First-principles data

Crystal	Symmetry	System	Functional	DOS within ~0.2 eV of EF [states/eV per atom]
Hf₂S₂SeTe	Cm	at 1 GPa	LDA	0.108